DFT results

formula & symmetry & case & theory & remark & result \\
\hline
one Nb atom on suspended single-layer h-BN with a double vacancy & - & - & RPBE on r²SCAN+rVV10 geometries & not checked against measurements; leaving the opening costs more & barrier to pass through the sheet from where it lands 1.10 eV \\
reaction Ru(Me-amd)2* → Ru(CH3NC(CH3)NCH2)(Me-amd)* + H* on Ru/Si-terminated CsCl-type RuSi(110) & - & Me-amd: N,N'-dimethylacetamidinate & harmonic transition-state theory on r²SCAN+rVV10//rev-vdW-DF2 & the same calculation in rev-vdW-DF2 missed its lab check on barriers; the barrier may be far too high, as the path may not begin at the reactant's lowest pose & log10 of the forward rate constant in s⁻¹ (200 °C) -0.3; log10 of the forward rate constant in s⁻¹ (300 °C) 2.2; log10 of the forward rate constant in s⁻¹ (400 °C) 3.9; log10 of the backward rate constant in s⁻¹ (300 °C, per site at unit coverages) 6.4 \\
amorphous Al2O3 with 7.2 OH groups/nm² & - & surface O atom (bonded to H and Al, and to Ti of the adsorbate; 0.7 Å below the adsorbate-free surface's top heavy atom) beside intact adsorbed TiI4, adsorption density 0.90 nm⁻² & PBEsol ΔSCF on r²SCAN+rVV10 geometries & its lab check passed, but had no case like this; one small patch, and a learned potential made the glass; the surface is metastable, as it has a lower form; partly dissociated, with a bond stretched by over 18%; a bond of the surface opens & core-level O 1s binding energy (from the vacuum level of the adsorbate-free surface, calibrated to one measured line) 536.64 eV; core-level O 1s binding-energy shift (relative to the substrate's own line) 0.60 eV \\
gas-phase ion-pair formation e⁻ + InMe3(SMe2) → InMe2(SMe2)⁺ + CH3⁻ + e⁻ & - & - & ωB97M-V//ωB97X-D3(BJ) & not checked against measurements & thermochemical threshold energy at 0 K 7.81 eV \\
interstitial F at the coincidence interface of C54 TiSi2(001) with Ru(0001) & - & one solute atom per 0.79 nm², matched at 1:3 surface cells, rotated by 29.9°, Ru strained by 2% and 1.4%, with a the shortest axis and c the longest & DFT (r2SCAN) & not checked against measurements; an idealized interface, with no sites tried inside the Ru; the conductor would break within itself first & free-surface segregation energy from an interstitial site in bulk TiSi2 (negative if bound) (solute on the Ru fracture surface) -3.05 eV \\
neutral Sc atom interacting with a neutral Hf atom in vacuum & - & energies in the center-of-mass system, collision at zero impact parameter, lowest state found & scalar-relativistic CCSD(T) & not checked against measurements; lacks spin-orbit coupling, which matters here; less sure, as one determinant describes the pair poorly & distance of closest approach (at 1 eV) 1.945 Å; distance of closest approach (at 3 eV) 1.798 Å \\
gas-phase reaction AsH2(NEt2) → AsH2(NHEt) + C2H4 & - & - & r²SCAN-D4//PBE0-D3(BJ) & not checked against measurements & activation enthalpy at 298 K (one step) 249.7 kJ/mol \\
Sn5Ba3 & Cmcm, no. 63 & DFT-r2SCAN optimised structure, b_0 < a_0 < c_0 & r²SCAN + SOC + Boltzmann transport with a constant mean free path & not checked against measurements & transverse orbital magnetoresistance Δρ/ρ (averaged over three axes, with field times mean free path at 100 T nm) 3.2 %; transverse orbital magnetoresistance Δρ/ρ (averaged over three axes, with field times mean free path at 1000 T nm) 86 %; longitudinal orbital magnetoresistance Δρ/ρ (averaged over three axes, with field times mean free path at 100 T nm) 1.3 %; longitudinal orbital magnetoresistance Δρ/ρ (averaged over three axes, with field times mean free path at 1000 T nm) 25 % \\
wurtzite AlN alloyed with Li and Hf at 2.08% and 4.17% of the cation sites, respectively & - & cell and ions relaxed to zero stress, single Al45Hf2LiN48 SQS cell & DFT (r2SCAN) & - & longitudinal sound speed along c at open circuit 10.06 km/s \\
gas-phase dissociative electron attachment e⁻ + Co(allyl)(CO)3 → Co(CO)3 + allyl⁻ & - & - & PBE0-D3(BJ)//ωB97X-D3(BJ) & not checked against measurements; the double hybrid and the other functionals disagree & thermochemical threshold energy at 0 K 1.66 eV \\
clean W(110) surface & - & reaction Hf(NMe2)4 → C8H23HfN4* + H* (by C-H scission; Hf(NMe2)4 = tetrakis(dimethylamido)hafnium) at a full inhibitor layer of acetic acid (bound by AcOH → C2H3O2* + ½ H2; 7.4 per nm²), less one molecule per cell,, A = 1.48 nm² per cell & r²SCAN+rVV10 & - & reacting C-H distance at the transition state 1.98 Å; reacting H-W distance at the transition state 1.82 Å; reacting C-W distance at the transition state 3.62 Å \\
amorphous In-Ga-Zn oxide (In:Ga:Zn = 2:3:1) & - & In atom (bonded to 5 O at 2.05 to 2.22 Å), defect-free, quenched sample 2 & DFT (r2SCAN) & such values missed their lab check, which had only other elements; a learned potential made the glass & quadrupole coupling C_Q of ¹¹⁵In 226 MHz; field-gradient asymmetry η 0.47 \\
α-cristobalite SiO2(101) with 2.4 OSiMe3 and 2.4 OH per nm² & - & F atom (in F2N; bonded to N; one of 2 alike) of reacted NF3 (split into CH3F2N (with CH3 from the slab, with no bond to the surface) and F (on Si)), coverage 0.61 per nm² & HSE06 ΔSCF on r²SCAN+rVV10 geometries & its lab check passed, but had no case like this; one of several forms of this termination; other products may be lower & core-level F 1s binding energy (from the vacuum level of the adsorbate-free surface, calibrated to one measured line) 691.59 eV \\
gas-phase reaction InMe2(OH) → InMe(OH) + Me & - & - & r²SCAN-D4//PBE0-D3(BJ) & not checked against measurements & bond dissociation enthalpy at 298 K 230.1 kJ/mol \\
electron-impact fragmentation of CF3CH2CH3 gas into the anion CF3⁻ and the cation C2H5⁺ & - & parent molecule: 1,1,1-trifluoropropane & r²SCAN-D4//ωB97X-D3(BJ) & not checked against measurements & thermochemical threshold energy at 0 K 10.71 eV \\
a-InGaZnO (In:Ga:Zn = 5:1:6) & - & O atom (bonded to 2 In, 1 Ga and 1 Zn; 2.89 Å from the defect) at an O vacancy holding two H (charge +2; as one H on metal and a hydroxyl; the missing O was bonded to 1 In, 1 Ga and 1 Zn; nearest metals Zn at 1.7 Å, Ga at 2.0 Å, In at 2.8 Å, Zn at 3.3 Å and Zn at 3.3 Å) & DFT (r2SCAN) & not checked against measurements; a learned potential made the glass; without the cell's charged background, about 0.2 eV higher per unit of positive charge; with the core hole its sign may differ & initial-state O 1s binding-energy shift (relative to its element's mean in the defect-free film) 0.22 eV; initial-state O 1s binding-energy shift (relative to the same atom without the defect) 0.10 eV \\
neutral In atom interacting with a neutral Au atom in vacuum & - & for the lowest-energy unrestricted determinant found & scalar-relativistic r²SCAN & spin-contaminated, so the true ground state's may differ & net number of unpaired spins (0.6 Å apart) 0.00 \\
wurtzite AlN & P63mc & interstitial P, charge -1 & HSE06 (partly with r²SCAN force constants) + T-matrix & not checked against measurements; the defect's scattering is probably a little low; a weak resonance can come from the cell's size & resonant phonon-scattering frequency 2.9 THz \\
the second transition state in the aqueous cleavage of the Si-N bond of Si(NH2)2-NH in the ring Si(NH2)2NH(SiH2NH)2 (a cluster model of silicon nitride) by HF with H3O⁺ & - & 3 further explicit waters, etchant at 1 mol/L, its parts already together, associative path; at this point: Si-O forms & ωB97M-V/SMD//B3LYP-D4 & - & Si-N Wiberg bond order (bond to the leaving group) 0.75; intrinsic atomic orbital charge on the central Si 1.79 e; intrinsic atomic orbital charge on the leaving N -1.21 e; Si-O Wiberg bond order (forming bond) 0.07 \\
polar orthorhombic (Pca21) Hf0.5Zr0.5O2 with La on 3.12% of the cation sites, Y on 3.12% of the cation sites and compensating vacancies on 1.56% of the O sites & - & stress-free, one quasi-random Hf15Zr15LaYO63 cell & DFT (r2SCAN) & - & mean static permittivity (at fixed strain) 24.1; static permittivity along the long axis a (at fixed strain) 21.1; static permittivity along b (at fixed strain) 25.3; static permittivity along the polar axis c (at fixed strain) 25.8 \\
amorphous oxide of In and Ga in the atomic ratio 1:1 & - & O atom (bonded to 1 In and 2 Ga at 1.91 to 2.15 Å), pristine, quenched model 2 & LAK on r²SCAN geometries & such values missed their lab check; a learned potential made the glass & quadrupole coupling C_Q of ¹⁷O 5.49 MHz \\
CH3O* → HCHO* + H* on Si-terminated HfSi(210) (b < c < a) & - & - & optB88-vdW//rev-vdW-DF2 & not checked against measurements & reaction energy (each species adsorbed separately) 0.67 eV \\
InGaZnO4 (R3m) with F on 1.56% of the O sites (7.7×10²⁰ cm⁻³) & - & crystal with Ga and Zn in separate layers, periodic array of neutral dopants, site beside 1 Ga and 3 Zn, at the undoped r2SCAN lattice, site symmetry 3m, no spin-orbit coupling & DFT (r2SCAN) & not checked against measurements; another form is close in energy, and other methods may prefer it & Fermi level above the conduction band edge (undoped host with as many electrons in jellium) 1.003 eV \\
bixbyite Dy2O3 & - & point defect Ga_Dy, Wyckoff site 8a, coordination number 6 with O ligands, mean distance 2.28 Å, each chemical potential equal to the energy per atom of the pure element & rev-vdW-DF2 with HSE06 band edges & the guest's 4f shell is frozen; not checked against measurements & formation energy with Fermi level in mid gap 5.02 eV; most stable charge with Fermi level in mid gap 0.00 e \\
amorphous oxide of In and Zn in the atomic ratio 1:3 & - & O atom (neighbours Zn at 1.96 Å (which has 4 O), Zn at 1.97 Å (4 O), Zn at 2.02 Å (5 O), Zn at 2.07 Å (5 O); 2.79 Å from the defect) at interstitial H (charge 0; as H on metal; nearest metals Zn at 1.7 Å, Zn at 1.8 Å, Zn at 2.5 Å, Zn at 2.8 Å and Zn at 2.8 Å) & DFT (r2SCAN) & a learned potential made the glass; the structure isn't a minimum in HSE06; this form is never the stable one in HSE06 & isotropic ¹⁷O hyperfine coupling -15.0 MHz; principal ¹⁷O hyperfine value (smallest in size) -2.5 MHz; principal ¹⁷O hyperfine value (middle in size) -2.6 MHz; principal ¹⁷O hyperfine value (largest in size) -39.8 MHz \\
perovskite SrHfO3 & - & (001) film at +3% biaxial strain, space group Pnma, pseudocubic axes a ≤ b, single domain at 0 K and fixed strain & DFT (LDA) & not checked against measurements & lowest principal static permittivity 25.5; middle principal static permittivity 38.3; highest principal static permittivity 63.0 \\
rhombohedral Bi2Te3 & R-3m & interstitial B, with the pure elements as reservoirs & rev-vdW-DF2 with HSE06 band edges & a lower state may be missing; not checked against measurements & formation energy with Fermi level in mid gap 2.27 eV; most stable charge with Fermi level in mid gap 3 e \\
H3PO4-induced Si–O scission of Si(NH2)2(OH)-OSiH3 (SiON cluster model) in water & - & extra explicit waters: 3, etchant: 1 M, mechanism: associative & r²SCAN-D4/SMD//B3LYP-D4 & this method missed its lab check & Gibbs energy of the third intermediate relative to the separated reactants (adduct, 25 °C) -52.3 kJ/mol; Gibbs energy of the fourth intermediate relative to the separated reactants (adduct, 25 °C) -12.3 kJ/mol; Gibbs energy of the fifth transition state relative to the separated reactants (Si-O breaks, 25 °C) 9.6 kJ/mol; Gibbs energy of the product complex relative to the separated reactants (25 °C) -6.6 kJ/mol \\
gaseous SiHMeCl2⁺ & - & doublet, cation of: dichloro(methyl)silane & ωB97X-D3(BJ) & - & Si-H distance (center to ligand) 1.468 Å; Si-C distance 2.183 Å; Si-Cl distance (center to ligand) 1.974 Å; C-Si-Cl angle 101 degrees; C-Si-H angle 97 degrees; Cl-Si-Cl angle 117 degrees \\
Cu substituting for one Ta atom at a depth of 0.8 Å in Si-terminated TaSi2(10-12) & - & - & r²SCAN+rVV10 on rescaled rev-vdW-DF2 geometries & the same calculation in rev-vdW-DF2 missed its lab check on pure metals & substitution energy (Cu taken from solid Cu, Ta returned to solid Ta) 1.79 eV; segregation energy (from the like site 4.2 Å deep, negative if this site is favored) -1.87 eV \\
a single Ru adatom on Au(100) & - & - & r²SCAN+rVV10 & the adatom is metastable, as it's lower once it enters or rearranges the surface & energy change on exchange with a surface atom -0.462 eV \\
the reaction cyclo[CH(Si)CHCHCHCH]* → (Cp)* + Si* on Si-terminated C49-TiSi2(021) (axes a < c < b) & - & - & RPBE//rev-vdW-DF2 & - & activation barrier from the adsorbed reactant 0.84 eV \\